DFT results

DD-PBE0 on HSE06 geometries predicts that $\mathrm{F_{O}}$–$\mathrm{La_{Hf}}$ in m-hafnia (charge +1, spin 1/2, on the O site with 3 Hf at a mean 2.08 Å, about C1 symmetry, nucleus: Hf with 7 O at 2.03 to 2.23 Å, 3.11 Å from the atom with the most spin) (remark: the isotropic part lacks core polarization) has an isotropic ¹⁷⁷Hf hyperfine coupling a of -7.26 MHz and an axial ¹⁷⁷Hf hyperfine coupling b (A∥ = a + 2b) of -0.33 MHz.